Task: estimate the HSE06, on the structure from r2SCAN, of the electrons alone, at long wavelengths result for CaC4O4 (C2/m).
Answer: optical birefringence from the HSE06 hybrid functional 0.384 and n (HSE06) 1.693

Task: estimate the HSE06 result for La2ZnO4 (I4/mmm).
Answer: computed direct band gap 4.29 eV